1. Ca4Mg2Sb2S3 [P-3m1], (01-13) surface: r2SCAN+rVV10 ionization energy 3.56 eV
2. Al3SbTe3 [P-3m1], (0001) surface: r2SCAN+rVV10 ionization energy 5.53 eV
3. Sr5Cu2O8 [I4/mmm, #139], (101) surface plane: r2SCAN+U ionization energy 4.79 eV
4. Mg2HfTe4 [P4122, #91], (110) surface plane: r2SCAN+rVV10 ionization energy 5.59 eV
5. Rb3AlO3 [P21/c, #14], (010) surface plane: r²SCAN ionization energy 2.52 eV
6. NaAlSi2C3 [P42/mmc, #131], (101) surface plane: r²SCAN ionization energy 1.69 eV
7. NdAgCl4 [P4/nbm], (111) surface: r2SCAN+rVV10 (remark: 4f levels left out) ionization energy 6.89 eV
8. LiPb3SiSe4Br3 [P63, #173], (10-10) surface plane: r²SCAN ionization energy 5.24 eV
9. (SF6)(F2) [C2/m, #12], (11-1) surface plane: r2SCAN+rVV10 ionization energy 9.69 eV
10. Ti3B8O6N8 [P-1, #2], (001) surface plane: r²SCAN ionization energy 5.76 eV
11. Sb2SiO5 [P21/c], (100) surface: r²SCAN ionization energy 5.47 eV
12. Ag2SnTe2Se [Cmc21, #36], (100) surface plane: r2SCAN+rVV10 ionization energy 5.06 eV
13. LaZr3N5 [C2/m], (110) surface: r²SCAN ionization energy 4.37 eV
14. LiWAsO6 [P42nm, #102], (110) surface plane: r²SCAN ionization energy 8.20 eV
15. CsMoTcO7 [Cmc21, #36], (010) surface plane: r2SCAN+U+rVV10 ionization energy 7.02 eV
16. BeB2O4 [R-3], (11-20) surface: r²SCAN ionization energy 5.80 eV
17. Cs3TiS3 [C2/m, #12], (11-1) surface plane: r²SCAN ionization energy 1.11 eV
18. Tl3NdSe3 [P21/m, #11], (001) surface plane: r2SCAN+rVV10 (remark: 4f levels left out) ionization energy 4.71 eV
19. HgGaGeI [Pmma, #51], (001) surface plane: r2SCAN+rVV10 ionization energy 4.85 eV
20. La2WO6 [Ccce, #68], (131) surface plane: r²SCAN ionization energy 6.37 eV
21. CrO(PO4) [P4/n], (001) surface: r²SCAN ionization energy 7.65 eV
22. ordered In0.2Al0.8N [P21, #4], (001) surface plane: r²SCAN ionization energy 5.58 eV
23. Cs2UO4 (cesium monouranate) [Pnma, #62], (001) surface plane: r2SCAN+rVV10 ionization energy 2.74 eV
24. K6Bi2O [C2/m, #12], (100) surface plane: r2SCAN+rVV10 ionization energy 2.32 eV